DFT results

crystal, system, theory, mean Bader charge ⟨q_O⟩ of its bonding partners before the recoil [e]
"initially bare monoclinic HfO2(-111), then modified (O replaced by 2 F: 5.3 per nm²)", "recoil ejection of HfF from the surface, kick along the outward normal to the group HfF as a whole, which has 3 Hf-O and 4 Hf-F bonds to the surface and whose Hf lies 1.86 Å below the highest atom, 1.31 nm² cell at 0 K", r2SCAN, -1.28